Calculations on ThCu2Sn2 (P4/nmm) with r2SCAN meta-GGA yield a share of the equilibrium shape on {001} of 0.0 %.
With r2SCAN meta-GGA, we obtain for CuAu-ordered InGaSb2 (P-4m2) a share of the equilibrium shape on {001} of 1 %.